Calculated properties

Task: estimate the rev-vdW-DF2 result for the band of the Ti-O stretch of O bonded to Hf and two Ti (mixed with the symmetric Hf-O stretch of O bonded to Hf and two Ti; one mode per cell) at the reacting site after the step HfCl4 → HfCl3* + Cl* on bare anatase TiO2(101) (1.2 nm² cell) (remark: not checked against measurements; the product may have lower forms).
Answer: out-of-plane IR intensity per cell 130 km/mol

Task: estimate the RPBE on rescaled r²SCAN geometries result for an added hydrogen atom in amorphous TaC (in one cell, at the highest saddle of the easiest endless path, with nearby atoms C 1.41, Ta 1.94, Ta 1.95, Ta 2.36 Å away, without zero-point energy) (remark: not checked against measurements; for H in metallic glasses such barriers are mostly above the measured ones; a learned potential made the glass).
Answer: per-atom activation energy of the permeation coefficient with H₂ gas as the reference state 1.14 eV and activation barrier for diffusion 1.32 eV

Task: estimate the HSE06 on r²SCAN geometries result for a Ga atom (bonded to 4 O; 3.45 Å from the defect) at interstitial H (charge -1; as H on metal; nearest metals In at 1.8 Å, In at 1.8 Å, Ga at 3.0 Å, Ga at 3.1 Å and In at 3.3 Å) in amorphous In-Ga mixed oxide with a molar In-to-Ga ratio of 2:1 (remark: such values missed their lab check; a learned potential made the glass; usually not the lowest form at this charge).
Answer: quadrupole interaction constant C_Q of the ⁷¹Ga nucleus -15.0 MHz

Task: estimate the DD-r²SCAN result for the Mn_Ga–As_N pair in wurtzite GaN (in its lowest form at each charge) (remark: not checked against measurements).
Answer: lowest principal value of the elastic dipole tensor for q = +1, EF = E_VBM (positive = expansive) 13.0 eV, intermediate principal component of the defect elastic dipole in charge state +1, Fermi energy at the valence-band maximum, positive for a defect that expands the host 19.9 eV and most positive principal value of the elastic dipole tensor for charge state +1, Fermi level pinned at the VBM (positive for an expansive defect) 27.3 eV

Task: estimate the r2SCAN result for an O atom (bonded to 1 Ga and 2 Zn; 2.57 Å from the defect) at an O vacancy (charge +2; the missing O was bonded to 2 Ga and 2 Zn; nearest metals Zn at 2.1 Å, Ga at 2.5 Å, Ga at 2.6 Å, Ga at 2.6 Å and Zn at 2.7 Å) in amorphous Ga-Zn mixed oxide with a molar Ga-to-Zn ratio of 1:2 (remark: not checked against measurements; a learned potential made the glass; without the cell's charged background, about 0.2 eV higher per unit of positive charge; with the core hole its sign may differ).
Answer: initial-state ΔBE(O 1s) vs. the O mean in the defect-free film -0.44 eV and initial-state O 1s core-level binding energy shift relative to the same atom in the defect-free structure 0.07 eV

Task: estimate the HSE06 result for the V_Al–N_O pair in θ-Al₂O₃ in C2/m (charge -3, spin 1/2, on the Al site with 4 O at a mean 1.77 Å and the O site with 3 Al at a mean 1.83 Å, about Cs symmetry, nucleus: O with 4 Al at 1.80 to 2.03 Å, 2.46 Å from the atom with the most spin, mean of 2 alike).
Answer: oxygen-17 hyperfine interaction tensor eigenvalue closest to zero -11.8 MHz, principal component of A(¹⁷O) with the second-largest magnitude -11.9 MHz, ¹⁷O A-tensor eigenvalue of largest magnitude -27.5 MHz and core-polarization contribution to the ¹⁷O isotropic hyperfine coupling constant 3.58 MHz

Task: estimate the r²SCAN on r²SCAN+rVV10 geometries result for a surface Al atom (bonded to 4 Al, and to 2 N of the adsorbate; 0.5 Å above the adsorbate-free surface's top heavy atom) beside the adsorbed product of the step N2H4 → NH2* + NH2* (N2H4 dissociates at its N-N bond) on uncovered (111) face of aluminum (coverage 0.91 per nm²) (remark: the product may have lower forms).
Answer: Al Bader charge (ground state) 1.24 e and q_Bader(Al) with the core hole (hole charge included) 0.36 e

Task: estimate the RPBE on r²SCAN geometries result for Au impurity in Ni₃Si in Pm-3m (rich limits set by the pure elements or spontaneous vacancies, ignoring other compounds) (remark: the same calculation in r2SCAN missed its lab check; this route is in doubt).
Answer: equilibrium activation energy for diffusion by the Ni vacancy mechanism, relative to its most stable site (Ni-rich limit) 2.41 eV and equilibrium activation energy for diffusion by the Ni vacancy mechanism, relative to its most stable site (Si-rich limit) 1.63 eV

Task: estimate the HSE06 on r²SCAN geometries result for an O atom (bonded to 1 Ga and 3 Zn at 1.90 to 2.13 Å) in amorphous Ga-Zn mixed oxide with a molar Ga-to-Zn ratio of 1:5 (defect-free, quenched sample 7) (remark: such values missed their lab check; a learned potential made the glass).
Answer: C_Q(¹⁷O) -3.94 MHz

Q: What does r2SCAN give for a free-standing 1.86 nm thick (100) film of ScAl in Pm-3m (11 atomic layers, both faces Al-terminated)?
A: The density of states at the Fermi level is 0.383 states/(eV atom).

Task: estimate the transition-state theory on r²SCAN+rVV10 result for the etch step (*N)2SiF2 + H2O(g) → (*N)SiF2(OH) + *NH (H2O breaking the Si-N back bond; once the site has reacted with 1 HF) on β-Si₃N₄(10-10) with NH₂ and NH coverages of 4.5 and 4.5 nm⁻² (1.32 nm² cell) (remark: this method missed its lab check on barriers; a lower path may exist).
Answer: log10 of the forward rate per vacant site (s⁻¹) from the gas at a reactant partial pressure of 1 Torr and 250 °C -9.8, log10 of the forward rate per vacant site (s⁻¹) from the gas at a reactant partial pressure of 1 Torr and 600 °C -5.1, log10 k (k in s⁻¹, reaction from the adsorbed state, 25 °C) -19.4, log10 k (k in s⁻¹, reaction from the adsorbed state, 250 °C) -6.1 and log10 k (k in s⁻¹, reaction from the adsorbed state, 600 °C) 1.0

Task: estimate the r2SCAN result for an O atom (bonded to 3 Ga; 3.80 Å from the defect) at an O vacancy (charge 0; the missing O was bonded to 2 Ga; nearest metals Ga at 1.7 Å, Ga at 1.7 Å, Zn at 2.7 Å, Ga at 2.9 Å and Zn at 3.1 Å) in non-crystalline In–Ga–Zn oxide with [In]:[Ga]:[Zn] = 1:4:1 (remark: such values missed their lab check; a learned potential made the glass).
Answer: C_Q(¹⁷O) 5.02 MHz and EFG tensor asymmetry 0.81